DFT results

Ca3PBr2Cl [P4/mmm] was studied in DFT (LDA), where its volume equals 26.0 Å³/atom.